Computed values

orthorhombic Ga3Rh2Sr (Cmcm), (100) surface plane
functional: r2SCAN
surface energy per unit area: 1.07 J m⁻²

orthorhombic HgNa2S2 (Pbca), (021) surface plane
functional: r2SCAN+rVV10
surface energy per unit area: 0.42 J m⁻²